DFT results

Au2CuMg4 (R-3m) | r2SCAN | product of resistivity and electron mean free path along the least favourable axis 18.6 ×10⁻¹⁶ Ω m²
AlPd3La2 (P6_3/mmc) | r2SCAN | average QTAIM atomic volume of La 21.3 Å³ | average QTAIM atomic volume of Pd 22.1 Å³ | average QTAIM atomic volume of Al 12.4 Å³
MgSr2SbO6 (Fm-3m), 121Sb Mössbauer spectrum | r2SCAN | δ(Sb) relative to InSb 8.93 mm/s | antimony nuclear quadrupole coupling e²Qq 0.00 mm/s
InIrRh2B (P4/mmm) | r2SCAN (remark: metallic, and in good metals electrons carry most of the heat) | B/G 2.23 | compressional wave velocity 5.40 km/s | shear sound velocity 2.86 km/s | average speed of sound 3.20 km/s | θ_D 395 K | κ_L,min 1.1 W/(m·K)
InAg2F5 (Pnma) | r2SCAN | number of 2p electrons per fluorine atom in filled states 5.6 | occupied F 2p band center relative to the valence band maximum -3.94 eV
Sn3Ba4O10 (I4/mmm) | HSE06 | calculated band gap E_g 3.13 eV
CuVO7Se2 (P2_1/c) | HSE06 | calculated band gap E_g 2.90 eV
ordered Sr0.75Ca0.25FeO3 (P4/mmm) | r2SCAN+U | atomic volume 11.3 Å³/atom
In3SbS6 (P2_1/m) | r2SCAN+rVV10 | zz component of the Sb electric-field-gradient tensor in its principal axis system -15.3 ×10²¹ V/m² | (V_xx − V_yy)/V_zz at the Sb site 0.04 | absolute value of eQV_zz/h at the antimony nucleus 201 MHz | highest ν_NQR(Sb) 60.3 MHz
Zr6PtZn (I4/mmm) | r2SCAN | atomic volume 20.9 Å³/atom
In9Rh2Ba (P6/mmm) | r2SCAN | number of 5p electrons per indium atom in filled states 2.1 | occupied In 5p band centre relative to E_F -3.43 eV
Ni4Pt3 (I4/mmm) | r2SCAN | Im ε_inter at ħω = 0.5 eV 113 | Im ε_inter at ħω = 0.75 eV 58 | Im ε_inter at ħω = 1 eV 43 | Im ε_inter at ħω = 1.25 eV 35 | Im ε_inter at ħω = 1.5 eV 30 | Im ε_inter at ħω = 2 eV 18
Bi2CaBa3O9 (Immm) | HSE06 | calculated minimum direct energy gap 1.88 eV | calculated band-gap energy (incl. SOC) 1.93 eV | calculated lowest direct bandgap including spin-orbit interaction 1.93 eV
CoK4P2S8 (P-1) | r2SCAN+rVV10 | electron effective mass along a direction 9° from [10−1] 5.0 m_0 | electron effective mass along a direction 22° from [1−11] 9.8 m_0 | electron effective mass along a direction 25° from [111] 25 m_0
Ir2RhBa4O10 (Cmc2_1) | r2SCAN | μ_0M_s 0.046 T
TlK5F6 (C2/m) | HSE06 | calculated band gap E_g 6.08 eV
Rb2Mg(SeO4)2·6H2O (P2_1/c) | r2SCAN | effective mass of electrons 0.63 m_0
NbZr3N3 (Cmcm) | r2SCAN | formation enthalpy -1.60 eV atom⁻¹
NaNpH2Cl8 (P-1) | HSE06 | calculated band gap E_g 2.61 eV
Ba6Rh5O16 (Cmce) | r2SCAN | Rh–O nearest-neighbor distance 1.94 angstrom | Ba–O nearest-neighbor distance 2.58 angstrom
TiNb5Pt2 (P-4m2) | r2SCAN (remark: metallic, and in good metals electrons carry most of the heat) | B/G 2.26 | compressional wave velocity 5.53 km/s | shear sound velocity 2.92 km/s | average speed of sound 3.26 km/s | θ_D 377 K | κ_L,min 0.95 W/(m·K)
PdSrRaO2F2 (I4mm) | r2SCAN | number of 4d electrons per palladium atom in filled states 8.6 | occupied Pd 4d band centre relative to E_F -2.46 eV | number of 2p electrons per oxygen atom in filled states 5.1 | occupied O 2p band centre relative to E_F -2.69 eV | number of 2p electrons per fluorine atom in filled states 5.8 | occupied F 2p band centre relative to E_F -4.16 eV
InSb3Se6 (P2_1/m) | r2SCAN+rVV10 | number of 5s electrons per indium atom in filled states 1.0 | occupied In 5s band center relative to the valence band maximum -6.69 eV | number of 5p electrons per indium atom in filled states 1.6 | number of 5s electrons per antimony atom in filled states 1.9 | occupied Sb 5s band center relative to the valence band maximum -8.93 eV | number of 5p electrons per antimony atom in filled states 2.5
Fe2Mg4LiH13 (P6_3/mmc) | HSE06 | calculated band gap E_g 4.27 eV
Zn4Ag3Pd (Pmna) | r2SCAN | formation enthalpy -0.12 eV atom⁻¹
ZnIr2HfLa (I-4m2) | r2SCAN (remark: metallic, and in good metals electrons carry most of the heat) | B/G 5.74 | compressional wave velocity 3.64 km/s | shear sound velocity 1.37 km/s | average speed of sound 1.55 km/s | θ_D 169 K | κ_L,min 0.48 W/(m·K)
SnMn2CrN (P4/mmm) | r2SCAN | number of 3d electrons per chromium atom in filled states 4.9 | occupied Cr 3d band centre relative to E_F -2.40 eV | number of 3d electrons per manganese atom in filled states 5.5 | occupied Mn 3d band centre relative to E_F -3.26 eV | number of 5s electrons per tin atom in filled states 1.5 | occupied Sn 5s band centre relative to E_F -8.37 eV
C14H14N4O4Zn (Cc) | r2SCAN+rVV10 | zz component of the Zn electric-field-gradient tensor in its principal axis system 2.49 ×10²¹ V/m² | (V_xx − V_yy)/V_zz at the Zn site 0.93 | absolute value of eQV_zz/h at the zinc nucleus 7.36 MHz | highest ν_NQR(Zn) 1.97 MHz
TlPd3H (Pm-3m) | r2SCAN | average net Bader charge per Pd atom -0.11 e | average net Bader charge per Tl atom 0.44 e | average net Bader charge per H atom -0.12 e
Pd9SrSb2 (I4_1/amd) | r2SCAN | Im ε_inter at ħω = 0.5 eV 86 | Im ε_inter at ħω = 0.75 eV 49 | Im ε_inter at ħω = 1 eV 31 | Im ε_inter at ħω = 1.25 eV 31 | Im ε_inter at ħω = 1.5 eV 26 | Im ε_inter at ħω = 2 eV 18
Ni9Ti2Ge (P4/mmm) | r2SCAN | density of states at the Fermi level 0.20 per eV per atom
ordered K2Sn0.5Si0.5S3 (P1) | r2SCAN+rVV10 | Si–S nearest-neighbor distance 2.08 angstrom | Sn–S nearest-neighbor distance 2.33 angstrom | K–S nearest-neighbor distance 3.08 angstrom